Calculated properties

We ran HISS on the HfSiO4/Si(001) interface with B substituting the Si of a dangling bond backed by two Si and one O (interface 1 (HfSiO4 on the upper Si(001) face), 0.7 Å into the Si) (remark: one site in one model; one charge is only metastable; includes a wider rearrangement of the stack; the carrier is trapped on other atoms nearby; the same calculation in HSE06 missed its lab check) and found that its E_t − E_v (+2/+1), Si is -0.02 eV. We ran HSE06 on a Si vacancy near the interface of Si2N2O on Si(001) (2.3 Å into the Si from interface 1, at a site bonded to 4 Si) (remark: one site in one model; a nearby site is lower; a lower state of another sort isn't counted; includes a wider rearrangement of the stack; this method missed its lab check) and found that its E_t − E_v (+1/0), Si is 0.64 eV, its trap level depth E_c − E_t for the +1/0 transition, relative to E_c of silicon is 0.49 eV, its defect level (+1/0) above E_V of a-Si2N2O is 2.13 eV and its CTL (+1/0) depth below the a-Si2N2O CBM is 2.87 eV. We ran r2SCAN on interstitial H near the interface of SiO2 on Si(110) (1.3 Å into the amorphous SiO2 from interface 1, bonded to 2 Si at charge +1, bonded to 1 Si at charge -1) (remark: one site in one model; a metastable level in HSE06; its rebonding leaves an atom further out short of a bond; the same calculation in HSE06 missed its lab check) and found that its E_t − E_v (0/-1), Si is 0.41 eV. When near-interfacial V_O (H added) in HfO2/Si(001) (a-HfO2 region, 1.1 Å from interface 1 (top face of Si(001) facing HfO2)) is calculated with HISS (remark: one site in one model; a metastable level in HSE06; includes a wider rearrangement of the stack; its depth differs with its charge; the same calculation in HSE06 missed its lab check), the E_t − E_v (0/-1), Si is 0.88 eV. We ran HSE06 on H interstitial near the Si4O5N2–Si(001) interface (4.3 Å deep in the amorphous Si4O5N2 measured from interface #1, number of bonds: 1 to N for charge +1 e, 1 to Si for charge -1 e) (remark: one site in one model; one charge is only metastable; its depth differs with its charge; this method missed its lab check) and found that its E_t − E_v (+1/0), Si is 1.74 eV, its trap level depth E_c − E_t for the +1/0 transition, relative to E_c of silicon is -0.62 eV, its defect level (+1/0) above E_V of a-Si4O5N2 is 4.10 eV and its CTL (+1/0) depth below the a-Si4O5N2 CBM is 1.90 eV. We ran TASK on H interstitial near the Si3N4–Si(001) interface (0.4 Å deep in the amorphous Si3N4 measured from interface #1, number of bonds: 1 to N for charge +1 e, 1 to Si for charge -1 e) (remark: one site in one model; its depth differs with its charge; the same calculation in HSE06 missed its lab check) and found that its E_t − E_v (+1/-1), Si is 0.66 eV. When a near-interface Si vacancy in Al2O3/Si(001) (4.6 Å into the Si from interface 2, the lower (001) face of Si against Al2O3, at a site bonded to 4 Si) is calculated with HSE06 (remark: one site in one model; a nearby site is lower; a lower state of another sort isn't counted; this method missed its lab check), the E_t − E_v (0/-1), Si is 0.79 eV, the trap level depth E_c − E_t for the 0/-1 transition, relative to E_c of silicon is 0.34 eV, the defect level (0/-1) above E_V of a-Al2O3 is 4.20 eV and the CTL (0/-1) depth below the a-Al2O3 CBM is 1.23 eV. We ran HISS on an O vacancy near the interface of Hf0.5Zr0.5O2/SiO2 on Si(001) (0.6 Å into the amorphous SiO2 from interface 2, the first interface of SiO2 with Hf0.5Zr0.5O2, at a site bonded to 2 Si) (remark: one site in one model; a metastable level in HSE06; the carrier is trapped on other atoms nearby; not converged with the cell's size; the same calculation in HSE06 missed its lab check) and found that its E_t − E_v (+2/+1), Si is 1.18 eV.